First-principles data

| formula | system | functional | kinetic energy of the fragment of 1 Al and 1 Cl along the normal (at 60.58 fs) [eV] | kinetic energy of the fragment of 1 Al and 1 Cl along the normal (at 72.69 fs) [eV] | kinetic energy of the fragment of 1 Al and 1 Cl along the normal (at 85.25 fs) [eV] | kinetic energy of the fragment of 1 Al and 1 Cl along the normal (at 96.45 fs) [eV] |
|---|---|---|---|---|---|---|
| Cl-modified α-Al₂O₃(0001) (O → 2 Cl, 2.9 nm⁻², from the bare surface) | recoil ejection of AlCl from the surface, kick along the outward normal to the group fragment of 1 Al and 1 Cl as a whole with ligands that it shared with its neighbours, which has 3 Al-O and 1 Cl-Al bonds to the surface and whose Al lies 2.31 Å below the highest atom, 1.37 nm² cell at 0 K, one trajectory after a recoil of 22.56 eV | r2SCAN molecular dynamics | 6.22 | 5.96 | 5.76 | 5.62 |